First-principles data

According to PET-MAD-S 1.6 (machine-learned potential), MgCd₄Zn₃Te₈ (No. 156) (remark: without LO-TO splitting) has a highest-frequency Γ mode without LO–TO splitting of 278 cm-1.
At the HSE06+D3 level, CO₂ phase III (at 0.5 GPa) shows a calculated band gap of 8.37 eV.
At the r2SCAN meta-GGA level, Ti₃B₂O (No. 71) shows a cell volume per atom of 10.8 Å3/atom.
According to DFT-LDA, TaPt₃Se₈ (No. 12) (at 6 GPa) has a calculated band gap of 0.00 eV.
At the DFT (PBEsol) level, TlNaBi₂Ti₄O₁₂ (No. 38) shows a cell volume per atom of 13.0 Å3/atom.
According to rSCAN, Mg₃ZnO₄ (No. 47) (+2% biaxial strain in the (100) plane) has an elastic strain energy of 8.598 meV/atom and an average in-plane stress (tensile positive) of 7.395 GPa.
At the r2SCAN meta-GGA level, Mo5Ni2 (C2/m) shows a DOS near EF (about ±0.2 eV) of 0.781 states/eV per atom.
At the DFT (PBEsol) level, UPt2Sn (P63/mmc) (+2.4% biaxial strain in the (0001) plane, other dimensions held) shows a DOS near EF (about ±0.2 eV) of 1.744 states/eV per atom, an electron spin polarization in an energy window around EF of 48.03 %, a maximum site-projected spin moment of 1.373 Bohr magnetons, an elastic strain energy of 23.17 meV/atom and an average in-plane stress (tensile positive) of 6.698 GPa.
According to HSE06 hybrid DFT, InSbF₆ (No. 12) (remark: doubtful: the cell may not be fully relaxed) has a calculated lowest direct band-gap energy E_dir of 4.791 eV and a directional harmonic mean hole mass ⟨1/mh*⟩⁻¹ of 1.052 m0.
According to r²SCAN+rVV10, C₅FeO₅ (No. 15) (at 1.5 GPa) (remark: doubtful) has a directional harmonic mean hole mass ⟨1/mh*⟩⁻¹ of 5.462 m0.
At the DFT (PBEsol) level, Sc₅RhNi₄ (No. 123) shows an E_form of -0.60 eV/atom.
According to DFT (PBEsol), Co₅Al₆ (No. 71) has a B0 of 171 GPa.